Computed values

According to LDA, a freestanding sheet of BN in Fmm2 (4-layer stack) (remark: doubtful: this method may have relaxed the cell to another structure than the given one) has an electron effective mass of 0.45 electron masses.